DFT results

We ran r²SCAN on an O atom (bonded to 2 In and 1 Ga; 2.93 Å from the defect) at an O vacancy (charge 0; the missing O was bonded to 2 In and 1 Ga; nearest metals Ga at 1.5 Å, In at 1.8 Å, In at 2.4 Å, Zn at 3.2 Å and Zn at 3.2 Å) in a-InGaZnO4 (cooling rate 3 K/ps) (remark: such values missed their lab check; a learned potential made the glass) and found that its oxygen-17 quadrupolar coupling C_Q is 3.95 MHz and its η (EFG) is 0.48.

When an O atom (bonded to 3 In; 2.84 Å from the defect) at interstitial H (charge -1; as H on metal; nearest metals In at 1.9 Å, In at 2.0 Å, Ga at 3.2 Å, Ga at 3.3 Å and In at 3.3 Å) in amorphous phase of In-Ga-Zn-O with 2:1:1 cation stoichiometry is calculated with r²SCAN (remark: such values missed their lab check; a learned potential made the glass; usually not the lowest form at this charge), the oxygen-17 quadrupolar coupling C_Q is 5.35 MHz and the η (EFG) is 0.08.

We ran LAK on r2SCAN geometries on an O atom (bonded to 3 In and 1 Ga; 3.67 Å from the defect) at interstitial H (charge +1; as a hydroxyl; nearest metals In at 2.7 Å, Ga at 2.9 Å, In at 2.9 Å, Ga at 3.2 Å and Ga at 3.3 Å) in amorphous In-Ga-Zn oxide (In:Ga:Zn = 1:2:1) (remark: such values missed their lab check; a learned potential made the glass; includes a lasting rearrangement of the glass; the sign means little, as η is near 1) and found that its oxygen-17 quadrupolar coupling C_Q is 3.96 MHz.

We ran LAK on r2SCAN geometries on an O atom (bonded to 2 Ga and 1 Zn; 3.20 Å from the defect) at interstitial H (charge +1; as a hydroxyl; nearest metals Ga at 2.3 Å, Ga at 2.5 Å, Zn at 2.6 Å, In at 2.7 Å and Zn at 3.2 Å) in amorphous phase of In-Ga-Zn-O with 2:2:1 cation stoichiometry (remark: such values missed their lab check; a learned potential made the glass) and found that its oxygen-17 quadrupolar coupling C_Q is 4.58 MHz.